Computed values

compound & symmetry & case & method & result \\
\hline
SnSi₃ & Fmm2 & on the lattice of GeSi3 & PBE & mean distance to the nearest neighbour 2.343 Å; mean distance from the Sn site to its 4 nearest neighbours 2.508 Å \\
MoSe₂ & - & two-dimensional (2D) nanosheet, on the lattice of MoS2 & PBE & calculated band gap 1.4 eV \\